Sr₂CuO₃ (Immm); DFT (PBE); theoretical density 5.34 g/cm^3; energy relative to competing phases -27 meV/atom; cohesive energy 4.76 eV atom⁻¹
Hf₂MoRe₃ (Amm2); DFT (r2SCAN); theoretical density 16.18 g/cm^3; energy relative to competing phases 6 meV/atom; cohesive energy 7.21 eV atom⁻¹; density of states at the Fermi energy 0.88 per eV per atom
MnSn₂Te₂I₂ (R3̄m); r2SCAN+rVV10; theoretical density 5.75 g/cm^3; cohesive energy 3.04 eV atom⁻¹
Cs₂NiCrCl₆ (C2/m); r2SCAN+U; theoretical density 3.50 g/cm^3; energy relative to competing phases 23 meV/atom
vacancy-ordered double perovskite Cs₂TiBr₆; r2SCAN+rVV10; theoretical density 4.39 g/cm^3; energy relative to competing phases -82 meV/atom; cohesive energy 3.46 eV atom⁻¹
NiTaTe (P2₁/m); r2SCAN+rVV10; theoretical density 10.33 g/cm^3; cohesive energy 5.52 eV atom⁻¹; density of states at the Fermi energy 0.564 per eV per atom
WF4 (Fmmm); r2SCAN+U+rVV10; theoretical density 6.89 g/cm^3; energy relative to competing phases 40 meV/atom
Li₂FeO₃ (Immm); r2SCAN+U; theoretical density 3.91 g/cm^3; energy relative to competing phases 36 meV/atom; density of states at the Fermi energy 0.10 per eV per atom
CeHSe (P6₃/mmc); DFT (PBE); theoretical density 6.58 g/cm^3; energy relative to competing phases -112 meV/atom; cohesive energy 4.45 eV atom⁻¹; density of states at the Fermi energy 2.61 per eV per atom
TaW2Ni2C3 (I4/mmm); DFT (r2SCAN); theoretical density 13.56 g/cm^3; cohesive energy 7.04 eV atom⁻¹; density of states at the Fermi energy 0.30 per eV per atom
Be₂CrF₆ (P1̄); r2SCAN+U; theoretical density 2.56 g/cm^3; energy relative to competing phases 38 meV/atom
MgRuIrSi (F-43m); DFT (r2SCAN); theoretical density 10.87 g/cm^3; cohesive energy 5.51 eV atom⁻¹; density of states at the Fermi energy 0.30 per eV per atom
C₃H₃S₂I (Fmm2); r2SCAN+D4; theoretical density 2.12 g/cm^3; energy relative to competing phases 179 meV/atom
NaMnO2 (P4/mmm); r2SCAN+U; theoretical density 4.02 g/cm^3; energy relative to competing phases 251 meV/atom [measured: NaMnO2 (β, Pmmn): density 4.2 g/cm³]
Ni₃Sn (Fm3̄m); DFT (r2SCAN); theoretical density 9.71 g/cm^3; energy relative to competing phases 56 meV/atom; cohesive energy 4.38 eV atom⁻¹; density of states at the Fermi energy 0.65 per eV per atom
Cr₃MnB₄ (Pmm2); DFT (PBE); theoretical density 6.32 g/cm^3; energy relative to competing phases 17 meV/atom; cohesive energy 5.66 eV atom⁻¹; density of states at the Fermi energy 0.64 per eV per atom
BaB₂O₃F₂ (P2₁); DFT (r2SCAN); theoretical density 4.65 g/cm^3; energy relative to competing phases -14 meV/atom; cohesive energy 6.29 eV atom⁻¹
δ-CsPbI₃; r2SCAN+rVV10; theoretical density 5.39 g/cm^3; cohesive energy 2.84 eV atom⁻¹
Am3Ga4Al5 (P4/mmm); DFT (PBE); theoretical density 7.99 g/cm^3; cohesive energy 3.20 eV atom⁻¹; density of states at the Fermi energy 0.58 per eV per atom
RbLi₂Bi (Pmmn); r2SCAN+rVV10; theoretical density 4.18 g/cm^3; energy relative to competing phases -20 meV/atom; cohesive energy 2.25 eV atom⁻¹
CsRbPtHg (F4̄3m); DFT (r2SCAN); theoretical density 7.22 g/cm^3; cohesive energy 1.93 eV atom⁻¹
Sc(OH)₂Br (P2₁/m); DFT (r2SCAN); theoretical density 3.80 g/cm^3; energy relative to competing phases 43 meV/atom; cohesive energy 4.65 eV atom⁻¹
PbMo₆Se₆S₂ (P1); DFT (r2SCAN); theoretical density 6.92 g/cm^3; energy relative to competing phases 12 meV/atom; cohesive energy 4.51 eV atom⁻¹; density of states at the Fermi energy 0.30 per eV per atom
KNi₃P (I4mm); r2SCAN+rVV10; theoretical density 5.56 g/cm^3; cohesive energy 3.83 eV atom⁻¹; density of states at the Fermi energy 0.564 per eV per atom
CeAsSe (P4/nmm); DFT (r2SCAN); theoretical density 6.75 g/cm^3; energy relative to competing phases 15 meV/atom; cohesive energy 4.82 eV atom⁻¹; density of states at the Fermi energy 0.75 per eV per atom
Ca₂MgNi₇B₂ (R3̄m); DFT (r2SCAN); theoretical density 5.83 g/cm^3; energy relative to competing phases 21 meV/atom; cohesive energy 4.53 eV atom⁻¹; density of states at the Fermi energy 0.18 per eV per atom
OsBe₂ (P6̄2m); DFT (PBE); theoretical density 10.52 g/cm^3; cohesive energy 5.20 eV atom⁻¹; density of states at the Fermi energy 0.39 per eV per atom
2H-PbI₂; vdW-DF-cx; theoretical density 6.13 g/cm^3; energy relative to competing phases -610 meV/atom [measured: density 6160 kg/m³ (hexagonal, 298 K)]
C15 LuFe₂ (Fd3̄m); DFT (r2SCAN); theoretical density 10.14 g/cm^3; energy relative to competing phases 5 meV/atom; cohesive energy 4.61 eV atom⁻¹; density of states at the Fermi energy 1.01 per eV per atom
tetragonal Heusler Mn₂RhSn; DFT (r2SCAN); theoretical density 8.74 g/cm^3; cohesive energy 4.12 eV atom⁻¹
Ni₃Be₄B₃ (P6₃mc); DFT (PBE); theoretical density 5.13 g/cm^3; cohesive energy 4.97 eV atom⁻¹; density of states at the Fermi energy 0.21 per eV per atom
SrIrZn4 (Cmcm), no spin; DFT (r2SCAN); theoretical density 8.00 g/cm^3; cohesive energy 2.74 eV atom⁻¹; density of states at the Fermi energy 0.469 per eV per atom